Calculations on Be₂Li₃NaSTe₃ (Cm) with DFT-HSE06 (remark: doubtful: the cell and its end members may not have kept one structure) yield a ΔE_mix vs. Cm NaLi₃Be₂S₄ and Cm NaLi₃Be₂Te₄ of 11.07 meV atom⁻¹.